Simulation summary

r2SCAN+SOC run on tetragonal La2TaIr3Si4 in P-4m2, Nb_Ta, 1 in 4 finished: density of states within about 0.4 eV of the Fermi energy = 0.540 states/eV per atom